Simulation summary

W2Nb5 (space group R-3m), on the lattice of Ta2Nb5
functional: r2SCAN
lowest zone-center optical phonon frequency (negative if imaginary): 120.9 cm^-1

ZrHfCa2SbP3 (space group Pm)
functional: SCAN+rVV10
V/N: 22 Å³ per atom

GaRhRuZr (space group F-43m), +1.12% [110]/[001] shear strain
functional: PBEsol
theoretical bandgap: 0.0 eV

ScIrSn (space group F-43m)
functional: rev-vdW-DF2
elastic modulus C44: 30.71 GPa
Poisson's ratio νH in the Hill approximation: 0.367
longitudinal sound velocity vl (polycrystalline): 4.282 km s⁻¹
shear sound speed (polycrystalline): 1.964 km s⁻¹
Debye temperature from elastic wave velocities: 237.8 K

τ-AlMn, (110) in-plane biaxial strain of -2.4%
functional: SevenNet-l3i5 (machine-learned potential)
remark: without LO-TO splitting
highest optical phonon frequency at Γ: 326 cm^-1

Cd2Hg2ZnSe5 (space group Cm)
functional: SG4
theoretical bandgap: 0.0 eV

WZr4 (space group I4/m)
functional: GAM
DOS within ~0.2 eV of EF: 1.413 states/eV per atom

HfNbPd (space group P4/nmm), on the lattice of HfNbAg
functional: PBEsol
theoretical bandgap: 0.0 eV

TaPd2P2 (space group P-3m1), on the lattice of ZrPd2P2
functional: r2SCAN
ρ0λ along c: 11.40 10⁻¹⁶ Ω m²

SnPdSb (space group F-43m)
functional: sX-LDA
DOS within ~0.2 eV of EF: 0.542 states/eV per atom
average band velocity magnitude at EF: 8.310 10⁵ m/s

Ni8MoCr (space group P4/m)
functional: AM05
theoretical bandgap: 0.0 eV

Ga2Si2O7 (space group Fd-3m)
functional: r2SCAN
remark: doubtful
directionally averaged hole effective mass (harmonic mean): 1.499 m_0

Si3GeSn2 (space group P3m1)
functional: GFN1-xTB (tight binding)
incompressibility: 67 GPa

Fe2LaC2 (space group I4/mmm)
functional: revTPSS
remark: doubtful: it includes the strain energy of another functional's geometry
E_f: -0.3 eV atom⁻¹

Cu8SeO3 (space group F-43m)
functional: r2SCAN+D4
remark: doubtful: the cell and its end members may not have kept one structure
energy relative to the composition-weighted average of Cu2O and Cu2Se in their Pn-3m forms: 103.8 meV/atom

MoW4Nb (space group C2/m)
functional: PET-OMAD-S (machine-learned potential)
remark: without LO-TO splitting
highest optical phonon frequency at Γ: 261 cm^-1